Simulation summary

Compound, Symmetry, Method, Remark, Magnetic moment per atom [μB/atom]
Na₂HfSe₃, "C2/m, no. 12", r2SCAN+rVV10, -, 0.00
PrPt₃B, "P4mm, no. 99", r²SCAN, 4f moments left out, 0.00